First-principles data

compound, space group, system, theory, remark, result
TaS₂ (0001) [P6₃/mmc]/MgPSe₃ (0001) [R3̄] stack, -, -, r²SCAN+rVV10, -, shortest distance across 3.46 Å; interface dipole 0.172 eV
In (101)/Al₂O₃ (100) (β-gallia structure), -, -, r²SCAN+rVV10 with HSE06 band edges, -, electron barrier 2.39 eV
Fm-3m TaN(100) on P4/nmm NdOBr(001), -, -, r²SCAN+rVV10, -, shortest distance across 3.00 Å; interface dipole 0.00619 eV
Cd (0001) [P6₃/mmc]/CeO₂ (111) [Fm3̄m] stack, -, -, r²SCAN+rVV10, -, shortest distance across 2.32 Å; interface dipole -0.523 eV
Cu (100) [Fm3̄m]/AlInN₂ (100) [Pmc2₁] [wurtzite (11-20)] stack, -, -, r²SCAN+rVV10, -, shortest distance across 2.00 Å; interface dipole 0.582 eV
ZrSi (010) [Cmcm]/Rh (100) [Fm3̄m] stack, -, -, r²SCAN+rVV10, -, work of separation 6.35 J/m²; shortest distance across 2.42 Å; contact potential -0.655 eV
La₂O₂Te (101) [I4/mmm]/LaOF (101) [P4/nmm] stack, -, -, r²SCAN+rVV10, -, work of separation 0.690 J/m²; shortest distance across 2.40 Å; interface dipole -0.621 eV
"In₀.₂₅Al₀.₁₈₇₅Ga₀.₅₆₂₅As–Al₀.₄₃₇₅Ga₀.₅₆₂₅As heterointerface, pseudomorphic on GaAs(001)", -, -, HSE06+SOC, -, electron barrier from the first layer into the second 0.401 eV; hole barrier from the first layer into the second 0.251 eV; computed first layer's gap 1.26 eV; computed second layer's gap 1.92 eV
MgB₉N (0001) [R3̄m]/AgCl (100) [Fm3̄m] stack, -, -, r²SCAN+rVV10, -, work of separation 1.29 J/m²; shortest distance across 1.92 Å; interface dipole -0.0126 eV
Ta₂C (0001) [P3̄m1]/CaNb₂O₆ (010) [Pbcn] stack, -, -, r²SCAN+rVV10, this method failed a lab check: work of separation, work of separation 2.50 J/m²
Fddd Ag2SeO4(011) on P-43n Ag3PO4(110), -, -, r²SCAN+rVV10 with HSE06 band edges, -, valence offset (film less substrate) -0.182 eV; conduction offset (film less substrate) 0.0837 eV
Pb(111) on TiO2(001) (anatase structure), -, -, r²SCAN+rVV10, -, spacing 1.96 Å
Ir₅Mg₂SiB₂, P4/mbm, "partner: Cu(111), face: (0 0 1)", r2SCAN meta-GGA, -, work of adhesion to Cu(111) by r2SCAN 3.64 J/m²; wetting ratio with Cu(111) by r2SCAN 1.16
F-43m InP(110) on Pnma Sb2Se3(100), -, -, r²SCAN+rVV10, -, work of separation 0.362 J/m²; shortest distance across 2.84 Å; interface dipole 0.753 eV
ZrNBr/MoSi₂N₄ vdW heterojunction, -, -, HSE06 with r²SCAN's spin-orbit shift, -, computed lower sheet's gap 2.40 eV; computed upper sheet's gap 2.58 eV
BaSrTi₂O₆ (110) [I4mm] [perovskite (100)] grown on Cs₂S₃ (010) [Cmc2₁], -, -, r²SCAN+rVV10 with HSE06 band edges, -, valence offset (film less substrate) -1.63 eV; conduction offset (film less substrate) -0.746 eV